DFT results

compound & system & functional & remark & largest change in C-C bond length on adsorption [Å] \\
\hline
Ru(EtCp)2 adsorbed on bare β-Mo2N(001) & non-dissociative adsorption, θ = 0.69 nm⁻² & r²SCAN+rVV10 & partly dissociated, with a bond stretched by over 18%; the surface is metastable, as it has a lower form & 0.057 \\